Calculated properties

compound	symmetry	system	functional	remark	result
Ba-doped tetragonal (P42/nmc) ZrO2 with Ba on 3.12% of cation sites and compensating vacancies on 1.56% of O sites	-	epitaxial constraint: polar phase (111), biaxial strain +3%, orientation of lowest energy for this phase, 1 SQS, Zr31BaO63	r²SCAN+rVV10	this method missed its lab check; the tetragonal cell is distorted, and is tetragonal only on average	ΔE relative to the polar Pca2_1 film 8.3 meV per formula unit
clean (10-10)-oriented AlN surface	-	C atom (in C3H9Si; bonded to 3 H and Si; one of 2 alike) of reacted SiMe3Cl (split into C3H9Si (on Al and N) and Cl (on Al)), 1.08 nm⁻² coverage	HSE06 ΔSCF on r²SCAN+rVV10 geometries	not checked against measurements; other products may be lower	C 1s binding energy minus that of C bonded to 3 H and one Si in Si(CH3)3Cl gas -1.36 eV
vacant O site near the interface of (001)-oriented monoclinic HfO2 on amorphous SiO2	-	z = 1.5 Å into m-HfO2, with z = 0 at interface 1	r2SCAN meta-GGA	one site in one model; one charge is only metastable; the same calculation in HSE06 missed its lab check	ε(0/-1) − E_VBM (monoclinic HfO2) 4.62 eV; ε(-1/-2) − E_VBM (monoclinic HfO2) 5.03 eV
Rh	Fm-3m, No. 225	vacancy-mediated vanadium diffusion on the rhodium sublattice, path: the lowest for long-range travel	r2SCAN meta-GGA	a rival form or path lies close; the same calculation in PBEsol missed its lab check	lowest principal value of the elastic dipole difference, saddle point minus orientation-averaged ground state (positive = expansive) 1.7 eV; ΔP2 (ΔP1 ≤ ΔP2 ≤ ΔP3), principal values of the saddle-point elastic dipole minus the orientation-averaged ground-state dipole, positive = expansive 1.7 eV; max. principal value of the migration dipole tensor, transition state minus orientational average of the ground state (> 0 for expansion) 11.5 eV
conversion of surface-bound SiCl3N(C(CH3)(NCH(CH3)2))(CH(CH3)2) to surface-bound SiCl2N(C(CH3)(NCH(CH3)2))(CH(CH3)2) plus one chlorine adatom on the nickel/silicon-terminated (111) face of NiSi	-	-	harmonic transition-state theory on r²SCAN+rVV10//rev-vdW-DF2	the same calculation in rev-vdW-DF2 missed its lab check on barriers	base-10 logarithm of the per-site reverse rate constant in s⁻¹ at 300 °C and unit coverages -8.4; log10 of the reactive uptake coefficient per gas-surface collision at T = 300 °C -2.2
OH-terminated amorphous SiO2 (4.1 OH nm⁻²)	-	Mo(CO)6 adsorbed on a full inhibitor layer of methanesulfonic acid (bound by MeSO3H + OH* → CH3SO3* + H2O; 3.4 per nm²), less one molecule per cell,, A = 1.45 nm², P = 10 Pa	transition-state theory on r²SCAN+rVV10	not checked against measurements; one patch of a glass that a learned potential made; the slab has a lower form; with estimated vibrations	log₁₀ of the equilibrium fractional surface coverage of the undissociated molecule at 250 °C, reactions excluded -4.8
gaseous Mo(iPr)Cl5⁻	-	doublet, anion of: pentachloro(isopropyl)molybdenum	ωB97X-D3(BJ)	-	zero-point energy 2.737 eV
gas-phase reaction [ZnCl2]2 → 2 ZnCl2	-	-	a collision-limit estimate on PBE0-D3(BJ)	not checked against measurements	upper-limit estimate of log10(k∞ / s⁻¹) at T = 200 °C 6.9; upper-limit estimate of log10(k∞ / s⁻¹) at T = 300 °C 8.5; upper-limit estimate of log10(k∞ / s⁻¹) at T = 400 °C 9.7
the reaction CCHCHCHCHC* → CCHCHCCHC* + H* on Ru(0001)	-	-	harmonic transition-state theory on RPBE//rev-vdW-DF2	-	log10(kf/s⁻¹) at 200 °C 8.0; log10(kf/s⁻¹) at 300 °C 8.9; log10(kf/s⁻¹) at 400 °C 9.6; base-10 logarithm of the per-site reverse rate constant in s⁻¹ at 300 °C and unit coverages 5.7
the reaction H2* + Cl* → HCl* + H* on Ir(111) precovered with 5.8 I per nm²	-	1.03 nm² cell	rev-vdW-DF2	-	d(H–H) at the saddle point for the bond being cleaved 1.25 Å; H–Cl distance in the transition state, forming bond 1.43 Å; rigid-slab imaginary frequency at the first-order saddle point, given as a positive number 133 1/cm; net Bader charge on the adsorbate in the activated complex -0.19 e; zero-point vibrational energy correction to the forward reaction barrier 0.01 eV
the product complex of the gas-phase ligand exchange HfI4 + Si2H6 → HfHI3 + SiH3SiH2I	-	singlet	ωB97X-D3(BJ)	-	d(Hf–I) for the bond broken by the reaction 4.85 Å; Mayer bond order (MBO) of the Hf–I bond cleaved during the reaction 0.03; d(Si–H) for the bond broken by the reaction 2.23 Å; Mayer bond order (MBO) of the Si–H bond cleaved during the reaction 0.13; r(Hf–H) for the bond made in the reaction 1.87 Å; bond order (Mayer) of the Hf–H bond formed on going from reactants to products 0.78
hexagonal BN	-	cobalt interstitial	HSE06 hybrid DFT	a lower state may be missing; this method missed its lab check	lowest thermodynamically stable charge state -1 e